When BaLaMn2S5 (space group P4/mmm) (-0.75% biaxial strain in the (001) plane) is calculated with GGA-PBEsol, the average volume per atom is 21.2 Å³ per atom. When MgV2B6 (space group P6/mmm) is calculated with r²SCAN, the second-order elastic constant C33 is 431.0 GPa, the second-order elastic constant C44 is 210.2 GPa, the νH is 0.134, the polycrystalline longitudinal elastic wave velocity vl is 11.36 km s⁻¹, the polycrystalline transverse sound velocity is 7.386 km s⁻¹ and the Debye temperature from elastic wave velocities is 1197 K. We ran GLLB-SC on PS3F (space group Pc) and found that its me* is 1.93 m_0. We ran rev-vdW-DF2 on SnTiPtSe6 (space group P-31c) and found that its ΔEf is -0.55 eV/atom. When In5Ga3Se7S (space group P3m1) (at p = 2 GPa) is calculated with HSE06+D3, the theoretical direct gap Eg,dir is 1.302 eV. We ran r²SCAN on TaNbMn2Cr2 (space group Imm2) (same cell size and shape as TaNbV2Cr2) (remark: doubtful) and found that its magnetic moment per atom is 0.50 Bohr magnetons per atom. We ran r2SCAN+rVV10 on ordered Sn0.5Si0.5C3 (space group Amm2) and found that its average volume per atom is 15.7 Å³ per atom. When NaMoIn2F6 (space group Fm-3m) is calculated with MS1, the me* is 0.46 m_0. We ran HSE on Au2AlInO4 (space group R-3m) and found that its theoretical energy band gap is 1.13 eV. We ran SCAN on 6H-carborundum (shear strain of +0.75% between the [1-100] and [11-20] directions) and found that its hole effective mass mh* harmonically averaged over directions is 0.601 m_0 and its median optical transition energy is 8.026 eV. In the lab, unstrained SiC (6H, P63mc) shows a hole mass of 1 m_e. When Mg3Be3Se5Te (space group P3m1) is calculated with PET-OMat-S+D3(BJ) (machine-learned potential) (remark: without LO-TO splitting), the maximum zone-center phonon frequency (no LO-TO splitting) is 558 cm⁻¹. When Cr2TaNbC4 (space group P2/m) is calculated with GGA-PBEsol, the average volume per atom is 9.7 Å³ per atom.